Simulation summary

Calculations on Be2Mg3SSe4 (space group I-4m2) with r2SCAN meta-GGA yield a C33 of 100.7 GPa, a C44 of 27.57 GPa, a νH of 0.318, a longitudinal wave speed cL in a polycrystal of 5.374 km s⁻¹, a polycrystalline transverse sound velocity of 2.776 km s⁻¹ and a Debye characteristic temperature from elastic data of 332.2 K.

Calculations on Zr3Pt2Si4 (space group C2/m) (+0.75% biaxial strain in the (010) plane) with DFT-LDA yield a mean density of states in a window of roughly ±0.2 eV centred on EF of 0.303 states/eV per atom.

Calculations on TiWMn4 (space group P-3m1) with DFT (PBEsol) yield a mean density of states in a window of roughly ±0.4 eV centred on EF of 1.331 states/eV per atom.

Calculations on HfCr3C2N2 (space group C2/m) with r2SCAN meta-GGA yield a volume per atom of 9 Å^3/atom.